RPBE//r2SCAN+rVV10 predicts that the reaction Al(CH3)2* → AlCH3* + CH3* (decomposition of an adsorbed fragment; the group's CH3 moves to a surface Si atom that is three or more bonds from its site, and its Al atom bonds to a surface Si atom that is two bonds from its site) at the two atoms of one dimer (Si-Al(CH3)2 and Si-CH3) on Si(001)-(2×1), bare except at the reaction site (2.36 nm² cell) (remark: r2SCAN+rVV10 missed its lab check on barriers; a state with two lone dangling bonds may have a lower, spin-polarized form; the reference surface relaxed to a lower form) has a forward activation energy of 0.35 eV and an energy barrier of the reverse step of 1.01 eV.
RPBE//r2SCAN+rVV10 gives the ligand transfer F* + Sn(CH3)4 → CH3* + SnF(CH3)3, which hands CH3 to a top Si atom (originally bonded to 3 O and 1 F) on F-covered α-cristobalite SiO2(101), 4.9 F per nm² (1.63 nm² cell) (remark: r2SCAN+rVV10 missed its lab check on barriers) an Ea from the adsorbed state of 1.91 eV, a ΔETS (relative to the separated reactants) of 2.28 eV, an energy barrier of the back reaction from the adsorbed products of 1.76 eV and a highest overall barrier between any state and a later state, with the desorption step counted of 2.28 eV.
r2SCAN+rVV10 gives the reaction Ge2H6(g) + Cl* → GeH3* + GeH3Cl(g) (exchange with a surface group; the two bonds swap partners) at a surface Ge atom on Cl-covered Ge(110) (1.36 nm² cell) (remark: not checked against measurements; a higher saddle may lie on the way; includes the strain of a crowded layer; other bonds change too; the products lie above the transition state; the saddle covers only a later part of the step) an Ea from the adsorbed state of 0.60 eV, an energy of the transition state above the separated reactants of 0.30 eV and an energetic span δE, max(Ej − Ei) with state j after state i, desorption included of 0.60 eV.
RPBE//r2SCAN+rVV10 gives the etch step (*N)2(*NH)SiCl + HCl(g) → (*N)(*NH)SiCl2 + *NH (HCl breaking the Si-N back bond (to *N)) on Cl/NH-terminated β-Si3N4(0001) (6.0 Cl/nm², 6.0 NH/nm²) (1.50 nm² cell) (remark: r2SCAN+rVV10 missed its lab check on barriers; a higher saddle may lie on the way; the saddle covers only a later part of the step; the saddle may be that of another motion) an Ea (from the adsorbed state) of 3.31 eV and a ΔETS vs. isolated reactants of 3.34 eV.